Calculated properties

interstitial O in non-crystalline Ga2O3, peroxide dumbbell when relaxed at charge 0, O–Ga bonds of 1.95/2.01 Å at one end and 2.02/2.13 Å at the other, εF at CBM, vs. ½O2
functional: HISS
remark: a learned potential made the glass; not checked against measurements, and a related check on crystals missed; a single hole may be bound too weakly; one site in one model
formation energy (charge -1): -0.07 eV

cyclo[C(CH2CH3)CH2CH2CHCH] adsorbed on Si-terminated NiSi2(111)
functional: RPBE//rev-vdW-DF2
remark: the same calculation in rev-vdW-DF2 missed its lab check
formation energy (against CH4(g) and H2(g)): 7.07 eV

c-C(CCH)CHCHCHCH on IrAl(110) with mixed Al/Ir termination
functional: optB88-vdW//rev-vdW-DF2
remark: the same calculation in rev-vdW-DF2 missed its lab check
formation energy (against CH4(g) and H2(g)): 7.86 eV

CH3C(CH2)C(CH3)CH3 adsorbed on Ru(0001)
functional: r2SCAN+rVV10//rev-vdW-DF2
remark: the same calculation in rev-vdW-DF2 missed its lab check
formation energy (against CH4(g) and H2(g)): 3.52 eV

substitutional F at the O site in a-InGaZnO with In:Ga:Zn = 5:1:6, EF = E_CBM, chemical potentials from ½F2 and ½O2, O site with In–O bonds of 2.03 and 2.09 Å and Zn–O bonds of 2.05 and 2.44 Å before substitution
functional: HSE06 (relaxed in HSE06)
remark: a learned potential made the glass; not checked against measurements; one site in one model; in a larger cell the conduction band may take its electrons
formation energy (charge -1): 0.36 eV

adsorbed CH3CH2CHC on Si–Ti-terminated C54-TiSi2(131) (lattice constants ordered a < b < c)
functional: r2SCAN+rVV10//rev-vdW-DF2
remark: the same calculation in rev-vdW-DF2 missed its lab check
formation energy (against CH4(g) and H2(g)): 3.03 eV

interstitial O in amorphous InGaZnO4 of low density (5.24 g/cm³), at a site where it rests at charge 0 as a peroxide ion, with O bonded to Ga at 1.93 Å, In at 2.14 Å, and O bonded to In at 2.24 Å, Zn at 2.31 Å, In at 2.31 Å, Fermi level at the conduction band minimum, against ½O2
functional: DD-PBE0
remark: a learned potential made the glass; not checked against measurements, and a related check on crystals missed; a single hole may be bound too weakly; one site in one model
formation energy (charge -1): -0.03 eV

amorphous indium zinc oxide (5:1 In:Zn) with one O replaced by Cl, threefold O site in the pristine host with Zn at 1.90 Å and In at 2.09 and 2.22 Å, EF = EC, ½Cl2 and ½O2 as references
functional: HSE06
remark: a learned potential made the glass; not checked against measurements; one site in one model
formation energy (charge +1): 0.70 eV

Al(CH2CHCH2)(N(CH3)2) adsorbed on Al/Ni-terminated NiAl(110)
functional: r2SCAN+rVV10//rev-vdW-DF2
remark: the same calculation in rev-vdW-DF2 missed its lab check
formation energy (against Al(s), CH4(g), NH3(g) and H2(g)): 3.41 eV

O adatom on Mo(110) already carrying 2.9 (CH3)3CN species/nm², slab cell with a surface area of 1.75 nm²
functional: rev-vdW-DF2
remark: this method missed its lab check on clean surfaces
formation energy (against H2O(g) and H2(g)): -1.91 eV

adsorbed NH2NH on Rh(111) with preadsorbed Cl at 6.0 atoms/nm², slab cell with a surface area of 1.01 nm²
functional: r2SCAN+rVV10//rev-vdW-DF2
remark: the same calculation in rev-vdW-DF2 missed its lab check on clean surfaces; the slab's lower magnetic state isn't used
formation energy (against NH3(g) and H2(g)): 0.74 eV
change in adsorption energy from the clean surface (positive if weaker): 0.32 eV

CH3N adsorbate on Al3Ti(110), Al-terminated
functional: r2SCAN+rVV10//rev-vdW-DF2
remark: the same calculation in rev-vdW-DF2 missed its lab check
formation energy (against CH4(g), NH3(g) and H2(g)): 0.00 eV

O2 molecule at an interstitial site in amorphous InGaZnO with an In:Ga:Zn ratio of 1:1:4, site adjoining a void, optimized at q = 0 to O2 of spin multiplicity 3, one O with a 2.44 Å bond to Zn, the other with no M–O bond, εF at the CBM, chemical potential from O2 gas
functional: HSE06
remark: a learned potential made the glass; not checked against measurements, and a related check on crystals missed; without dispersion; one site in one model
formation energy (charge 0): 1.10 eV
formation energy (charge -1): 0.04 eV
formation energy (charge -2): -0.29 eV

H_i near the Si3N4/GaN interfaces (polar faces of GaN), 2.5 Å into the amorphous Si3N4 from interface 2, the N face, (000-1), of GaN against Si3N4, bonded to 1 N at charge +1, bonded to 1 Si at charge -1, Fermi level at the VBM of GaN, against H2 molecules
functional: HISS
remark: one site in one model; not checked against measurements
formation energy (charge +1): -4.20 eV

Si2 on Si-terminated RhSi(011) in the MnP structure, indexed with b < a < c
functional: rev-vdW-DF2
remark: this method missed its lab check
formation energy (against SiH4(g) and H2(g)): -0.69 eV

CH3C(CH)OH adsorbed on Ir(211)
functional: optB88-vdW//rev-vdW-DF2
remark: the same calculation in rev-vdW-DF2 missed its lab check
formation energy (against CH4(g), H2O(g) and H2(g)): 1.64 eV